Simulation summary

orthorhombic AuBa4AsO (Cmcm) | r²SCAN+rVV10 | volume: 32.5 Å³ per atom
KHS2O7 (P21/c) | r2SCAN meta-GGA | nearest neighbours (H–O): 1.02 Å | nearest neighbours (S–O): 1.43 Å | nearest neighbours (K–O): 2.70 Å
tetragonal Mn2Ca2As2N (I4/mmm) | r2SCAN meta-GGA | mean Bader basin volume (Ca): 13.5 Å³ | mean Bader basin volume (Mn): 11.1 Å³ | mean Bader basin volume (As): 32.9 Å³ | mean Bader basin volume (N): 12.5 Å³
triclinic Fe3Sr3N5 (P-1) | r2SCAN meta-GGA | elastic constant (C24): 0.4 GPa | elastic constant (C25): 3.7 GPa | elastic constant (C26): 19.0 GPa | elastic constant (C34): 5.8 GPa | elastic constant (C35): -24.2 GPa | elastic constant (C36): -3.9 GPa
trigonal SnBiLiCl6 (P-31c) | r²SCAN+rVV10 | calculated band gap: 2.88 eV
tetragonal Al2MgSiN4 (I-42m) | r2SCAN meta-GGA | elastic constant (C11): 314 GPa | elastic constant (C12): 132 GPa | elastic constant (C13): 166 GPa | elastic constant (C33): 260 GPa | elastic constant (C44): 191 GPa | elastic constant (C66): 159 GPa
triclinic C15H26O3S (P1) | r²SCAN+rVV10 | electrons per atom (filled shells, C 2p): 3.0 | band centre from the valence band top (filled shells, C 2p): -4.52 eV | electrons per atom (filled shells, H 1s): 0.7 | band centre from the valence band top (filled shells, H 1s): -4.95 eV | electrons per atom (filled shells, O 2p): 4.8 | band centre from the valence band top (filled shells, O 2p): -3.32 eV
orthorhombic Al2CuBa (Cmcm) | r2SCAN meta-GGA | elastic constant (C11): 117 GPa | elastic constant (C12): 26.9 GPa | elastic constant (C13): 28.4 GPa | elastic constant (C22): 75.1 GPa | elastic constant (C23): 25.8 GPa | elastic constant (C33): 101 GPa
Mn4CuZnN2 (Amm2) | r2SCAN meta-GGA | field gradient Vzz (Cu): 2.09 ×10²¹ V/m² | field gradient's asymmetry (Cu): 0.44 | quadrupole coupling size (Cu): 11.1 MHz | highest NQR line (Cu): 5.75 MHz | field gradient Vzz (Zn): -4.97 ×10²¹ V/m² | field gradient's asymmetry (Zn): 0.04
tetragonal PtPd2Hf (I4/mmm) | r2SCAN meta-GGA | reflectance (450 nm): 53 % | reflectance (550 nm): 47 % | reflectance (633 nm): 45 % | reflectance (650 nm): 45 %
K4CdZnGe2 (C2/m) | HSE06 hybrid DFT | calculated band gap: 0.53 eV
monoclinic YNdBr5 (P21/m) | HSE06 hybrid DFT (remark: 4f levels left out) | calculated least direct gap: 1.08 eV
monoclinic Ge5F12 (P21/c) | r2SCAN meta-GGA | formation energy: -2.32 eV per atom
Rb2GeBr4 (I4/mmm) | r²SCAN+rVV10 | electron effective mass: 0.24 electron masses
Sr2AgZn (P4/mmm) | r2SCAN meta-GGA | states at the Fermi level: 0.81 per eV per atom
monoclinic Co2VO7P (Cm) | r²SCAN+U | magnetisation: 0.56 T